[PBEsol ΔSCF on r2SCAN geometries] monoclinic HfO2(010) between W(110) electrodes with 5.6 more O per nm², added Si atom (bonded to 3 O at 1.64 to 1.73 Å and 1 W at 2.68 Å; 2.0 Å into the monoclinic HfO2(010) from the electrode's outer plane) at Si on Hf's site (2.0 Å into the monoclinic HfO2(010) from the electrode's outer plane) in a stack (remark: atoms' shifts narrowly missed their lab check; one small model of the interface; includes a wider rearrangement of the stack; the oxide's binding energies are probably too high): core-level Si 2p binding energy (from the Fermi level, calibrated to one measured line) = 101.49 eV
[LAK ΔSCF on r2SCAN geometries] Ru(0001)/a-SiO2/Ru(0001) stack with 1.1 extra O atoms per nm², Si atom (bonded to 3 O at 1.61 to 1.67 Å and 1 Si at 2.51 Å; 1.2 Å from the defect's centre; 3.5 Å into the amorphous SiO2 from the electrode's outer plane) at an O vacancy (3.8 Å into the amorphous SiO2 from the electrode's outer plane) in a stack (remark: atoms' shifts narrowly missed their lab check; one small model of the interface; the oxide's binding energies are probably too high): core-level Si 2p binding energy (from the Fermi level, calibrated to one measured line) = 102.18 eV
[LAK ΔSCF on r2SCAN geometries] O-enriched TiN(001)/monoclinic HfO2(010)/TiN(001) heterostructure (O excess of 3.7 nm⁻²), added Si atom (bonded to 4 O at 1.61 to 1.69 Å; 3.6 Å into the monoclinic HfO2(010) from the electrode's outer plane) at Si on Hf's site (3.6 Å into the monoclinic HfO2(010) from the electrode's outer plane) in a stack (remark: atoms' shifts narrowly missed their lab check; one small model of the interface; includes a wider rearrangement of the stack; the oxide's binding energies are probably too high): core-level Si 2p binding energy (from the Fermi level, calibrated to one measured line) = 103.19 eV
[r2SCAN ΔSCF] a-Al2O3 between two TaN(001) contacts (4.8 extra O/nm²), added Si atom (bonded to 4 O at 1.62 to 1.72 Å; 2.9 Å into the amorphous Al2O3 from the electrode's outer plane) at Si on Al's site (2.9 Å into the amorphous Al2O3 from the electrode's outer plane) in a stack (remark: atoms' shifts narrowly missed their lab check; one small model of the interface; the stack has a lower, rebuilt form; the oxide's binding energies are probably too high): core-level Si 2p binding energy (from the Fermi level, calibrated to one measured line) = 103.46 eV